Simulation summary

Calculations on rhombohedral Ni2Cu4Al(11-20) surface [R3m] (thickness t = 6.4 Å) with EAM (force field) yield a surface energy of 1.67 J/m².

With hybrid DFT (HSE06), we obtain for a neutral C interstitial (C_i) in monoclinic RhPt2Cu8 [C2/m] (33-atom supercell, elemental reference states) (remark: doubtful: it includes the strain energy of another functional's geometry) a defect formation energy of 2.30 eV.

With r2SCAN+rVV10, we obtain for rhombohedral LaFe2Si(11-20) surface [R-3m] (thickness t = 6.1 Å) a surface energy of 1.71 J/m².

With PET-OMat-S (machine-learned potential), we obtain for tetragonal FeCo2Ni [P4mm] a bulk modulus of 165 GPa.

With hybrid DFT (HSE06), we obtain for a substitutional Sb impurity at the Zn site (Sb_Zn) (next to 4 S) in trigonal Zn3S2Se [P31m] (doped with 16.7% antimony) (remark: doubtful: the cells may be in different spin or electronic states, so their differences needn't come from the stated change) a net spin moment of the cell of 0.000 μB and a largest spin moment on one atom of 0.000 μB.

Calculations on a substitutional Te impurity at the Sb site (Te_Sb) in triclinic Ge2SbS3 [P-1] (1-in-6 replacement) with DFT (LDA) yield a density of states within about 0.4 eV of the Fermi level of 0.191 states/eV per atom.

Calculations on the (10-10) surface of Y3PBi2 [P-3m1] (7.3 Å film) with DFT (PBEsol) yield a density of states within about 0.2 eV of the Fermi level of 0.765 states/eV per atom.

Calculations on hexagonal Zr4SnPN2(11-20) surface [P-6m2] (thickness t = 8.3 Å) with DFT (r2SCAN) yield a surface energy of 1.71 J/m².